When the reaction Rh(CH2CHCHCH2)(Cp)* → Rh(Cp)* + CH2CHCHCH2* on Rh(111) is calculated with r²SCAN+rVV10//rev-vdW-DF2 (remark: the same calculation in rev-vdW-DF2 missed its lab check; DFT didn't follow the whole path; the slab's lower magnetic state isn't used), the Ea from the adsorbed reactant is 0.70 eV and the energy of the activated complex relative to the reactant in the gas phase is -2.59 eV.
We ran rev-vdW-DF2 on CH2CH* dissociation into CH2* and CH* on Ir(211) (remark: this method missed its lab check) and found that its Ea from the adsorbed reactant is 1.23 eV.
When the reaction MoCp2* → Mo(cyclo[CCHCHCHCH])(Cp)* + H* on Mo/N-terminated β-Mo2N(001) is calculated with RPBE//rev-vdW-DF2, the Ea from the adsorbed reactant is 0.51 eV.
When CH3CC(ads) → CH2CC(ads) + H(ads) on Si-terminated TaSi2(10-12) is calculated with r²SCAN+rVV10//rev-vdW-DF2 (remark: the same calculation in rev-vdW-DF2 missed its lab check), the Ea from the adsorbed reactant is 1.40 eV.
We ran rev-vdW-DF2 on the reaction Al(CH3)ClF* → Al(CH3)Cl* + F* on Al-terminated Al3Ti(110) (remark: this method missed its lab check) and found that its Ea from the adsorbed reactant is 0.56 eV and its energy of the activated complex relative to the reactant in the gas phase is -1.25 eV.
When the reaction Mo(CH2CHCH2)Cp(CO)2* → Mo(CH2CHCH2)(CO)2* + (Cp)* on Mo(110) is calculated with rev-vdW-DF2 (remark: this method missed its lab check; it probably has a faster way to split; DFT didn't follow the whole path), the Ea from the adsorbed reactant is 1.44 eV and the energy of the activated complex relative to the reactant in the gas phase is -3.73 eV.
When the decomposition of surface-bound HCOOH to surface-bound COOH and H on Ru(0001) with 11.8 coadsorbed O atoms per nm² (supercell area of 1.02 nm²) is calculated with r²SCAN+rVV10//rev-vdW-DF2 (remark: the same calculation in rev-vdW-DF2 missed its lab check on clean surfaces' barriers), the Ea from the adsorbed reactant is 1.08 eV, the reverse activation energy relative to the separately adsorbed products is 0.86 eV, the energy of the activated complex relative to the reactant in the gas phase is 0.21 eV and the TS energy shift, covered minus clean surface, gas-referenced is 1.17 eV.
We ran RPBE//rev-vdW-DF2 on Al(C2H5)F2* dissociation to Al(C2H5)F* + F* on the (110) face of the γ phase of TiAl, Al-terminated and found that its Ea from the adsorbed reactant is 0.57 eV and its energy of the activated complex relative to the reactant in the gas phase is -0.68 eV.
When SiFN(CH3)2(ads) → N(CH3)2(ads) + SiF(ads) on C54-phase TiSi2(111) with Si termination is calculated with RPBE//rev-vdW-DF2, the Ea from the adsorbed reactant is 0.53 eV.
We ran r²SCAN+rVV10//rev-vdW-DF2 on the splitting of surface-bound SiCl3N(C(CH3)(NCH(CH3)2))(CH(CH3)2) into surface-bound SiCl3 and N,N'-diisopropylacetamidinate fragments on the Si-terminated (111) face of CoSi2 (iPr-amd: N,N'-diisopropylacetamidinate) (remark: the same calculation in rev-vdW-DF2 missed its lab check; a lower, chelated state may have been missed; a lower path, on which other bonds change too, may exist) and found that its Ea from the adsorbed reactant is 2.49 eV.
When Ti(NH3)F2* → TiF2* + NH3* on N/Ti-terminated TiN(100) is calculated with r²SCAN+rVV10//rev-vdW-DF2 (remark: the same calculation in rev-vdW-DF2 missed its lab check), the Ea from the adsorbed reactant is 0.58 eV.
When the reaction Si3H8* → SiH3SiHSiH3* + H* on Ru/Si-terminated CsCl-type RuSi(110) precovered with 1.2 dmbd per nm² (1.7 nm² cell, dmbd: 2,3-dimethylbutadiene) is calculated with optB88-vdW//rev-vdW-DF2 (remark: the same calculation in rev-vdW-DF2 missed its lab check on clean surfaces' barriers; an adsorbate has partly split; it may split as it lands; the surface itself rearranges), the Ea from the adsorbed reactant is 0.71 eV.
When AlH3I* dissociation to AlH2I* + H* on the Al3Sc(111) surface exposing both Al and Sc is calculated with r²SCAN+rVV10//rev-vdW-DF2 (remark: the same calculation in rev-vdW-DF2 missed its lab check; a pose with a barely broken bond is lower; the saddle has no imaginary mode on a rigid slab), the Ea from the adsorbed reactant is 0.03 eV.
When the dissociation of adsorbed CHNH2 into adsorbed NH2 and CH on the Si-terminated NiSi2(111) surface is calculated with r²SCAN+rVV10//rev-vdW-DF2 (remark: the same calculation in rev-vdW-DF2 missed its lab check), the Ea from the adsorbed reactant is 1.19 eV.
We ran r²SCAN+rVV10//rev-vdW-DF2 on the reaction SiH* → H* + Si* on Si-terminated PtSi(011) (axes b < a < c) (remark: the same calculation in rev-vdW-DF2 missed its lab check) and found that its Ea from the adsorbed reactant is 0.49 eV.
When the transfer of SiH from adsorbed cyclo[CH(SiH)CHCHCHCH] to the Si-terminated TiSi(210) surface (axes b < c < a) to leave adsorbed cyclopentadienyl is calculated with r²SCAN+rVV10//rev-vdW-DF2 (remark: the same calculation in rev-vdW-DF2 missed its lab check), the Ea from the adsorbed reactant is 0.76 eV.